Computed values

r2SCAN predicts that CoGeAs (P21/c) has an atomic volume of 15 Å3/atom. PBEsol predicts that Ga2Ni4Ge5 (R-3m) has a G-modulus of 43 GPa and a Young's modulus of elasticity of 117 GPa. r2SCAN+rVV10 gives the (110) surface plane of diyttrium tricarbide (I-43d) a surface energy γ of 1.3 J/m². r2SCAN predicts that the (10-1) surface plane of TaLiO2 (Cm) (remark: perhaps lowered by a distortion) has a surface energy γ of 1.0 J/m².